Compound & Space group & Theory & Result & measured \\
\hline
F7KMnZr & Cmcm & GGA-PBE & density 3.43 g/cm^3; ΔE vs. competing phases -2 meV/atom; cohesive energy per atom 5.09 eV/atom & - \\
AgScSe2 & I4_1md & r2SCAN+rVV10 & density 5.88 g/cm^3; ΔE vs. competing phases 64 meV/atom; cohesive energy per atom 4.42 eV/atom & AgScSe2 (orthorhombic, AgErSe2 type, P212121): density = 5.33 g/cm³ (X-ray density) \\
Cd2PtY & Cmcm & r²SCAN & density 9.73 g/cm^3; ΔE vs. competing phases 15 meV/atom; cohesive energy per atom 3.70 eV/atom; DOS(E_F) 0.40 per eV per atom & - \\
As3Be2SbSr2 & Imm2 & GGA-PBE & density 5.01 g/cm^3; ΔE vs. competing phases 16 meV/atom; cohesive energy per atom 3.41 eV/atom; DOS(E_F) 0.04 per eV per atom & - \\
cesium dititanate & P-43m & r²SCAN & density 3.52 g/cm^3; cohesive energy per atom 5.56 eV/atom & - \\
CMg2Zr2 & P-3m1 & r²SCAN & density 4.05 g/cm^3; ΔE vs. competing phases -5 meV/atom; cohesive energy per atom 4.93 eV/atom; DOS(E_F) 0.51 per eV per atom & - \\
boron oxide & C2 & r²SCAN & density 0.85 g/cm^3; ΔE vs. competing phases 41 meV/atom; cohesive energy per atom 6.68 eV/atom & B2O3 (amorphous): density = 1850 kg/m³; B2O3 (phase not stated): cohesive energy = 6.18 eV per atom \\
Mn2O6PbY & Pmc2_1 & r²SCAN & density 7.40 g/cm^3; ΔE vs. competing phases 72 meV/atom; cohesive energy per atom 5.41 eV/atom; DOS(E_F) 0.15 per eV per atom & - \\
PaUTi & P63/mmc & r²SCAN & density 14.22 g/cm^3; ΔE vs. competing phases 23 meV/atom; cohesive energy per atom 5.53 eV/atom; DOS(E_F) 0.65 per eV per atom & - \\
aluminum phosphide & I-43d & r²SCAN & density 2.43 g/cm^3; ΔE vs. competing phases 248 meV/atom; cohesive energy per atom 3.99 eV/atom & AlP (F-43m): cohesive energy = 193 kcal/mol (four-coordinate structure); AlP (zincblende, F-43m): density = 2.401 g/cm³ \\
CuLuS3Sr & Cmcm & GGA-PBE & density 5.48 g/cm^3; ΔE vs. competing phases -46 meV/atom; cohesive energy per atom 4.75 eV/atom & - \\
BiNa3O4 & Pmn2_1 & r²SCAN & density 4.26 g/cm^3; ΔE vs. competing phases 116 meV/atom; cohesive energy per atom 3.52 eV/atom & - \\